DFT results

| Formula | Space group | Case | experiment | Theory | Remark | Result |
|---|---|---|---|---|---|---|
| ThBaAsTe | R3m | - | - | r2SCAN+rVV10 | - | enthalpy of formation -1.63 eV atom⁻¹ |
| Zn₂PoO₃Br₂ | Pccn | - | - | r2SCAN+rVV10 | - | min ω_opt(Γ) 15 cm^-1; highest zone-centre vibrational frequency including the LO shift 735 cm^-1; minimum principal static dielectric constant εs,min 8.66 |
| ReK₅O₆ | C2/m | - | - | r²SCAN | without LO-TO splitting | maximum zone-center phonon frequency (no LO-TO splitting) 757 cm^-1 |
| TcZr₂Sc | Fm-3m | - | - | r²SCAN | - | atomic volume 19.8 Å^3/atom |
| Mg₃Na₂Cl₈ | R-3m | - | - | r²SCAN | - | enthalpy of formation -2.15 eV atom⁻¹ |
| rock-salt LiF | - | - | formation enthalpy = -612.1 kJ/mol, or -3.172 eV/atom (cubic, 298 K) | r²SCAN | - | enthalpy of formation -3.17 eV atom⁻¹ |
| CsAsO₃ | Pma2 | - | - | r2SCAN, of the electrons alone, at long wavelengths | - | refr. index 1.613; linear birefringence 0.031 |
| ThDySbO₂ | P4/nmm | - | - | r²SCAN | - | D_calc 9.12 g cm⁻³; formation energy ΔEcp relative to the most competing phases 52 meV/atom |
| CsSbS2 | C2/c | gap: HSE06, wavelength: 589, thickness: 500 | - | r2SCAN+rVV10 with independent particles and HSE06's gap, where absorption reaches 1 per μm | - | photon energy at α = 1 × 10⁴ cm⁻¹ 2.74 eV |
| Hf₃Na₄F₁₅ | R-3 | - | - | r²SCAN | the magnetic order is undecided | magnetization M 0.05 μB/atom |
| FeLuB₄ | Cmmm | - | - | r²SCAN | the magnetic order is undecided | largest atom-resolved magnetic moment 1.51 Bohr magnetons; magnetization 0.30 T; absolute spin polarisation at the Fermi level 8 %; ferromagnetic stabilization energy relative to the lowest competing magnetic order 1 meV per magnetic atom |
| Ba2TiSnO6 | Fm-3m | temperature: 600, bands: hse06, carriers: electrons, doping: 21 | - | strained cells' stresses (r2SCAN) | - | longitudinal elastic constant supplied to AMSET 313 GPa |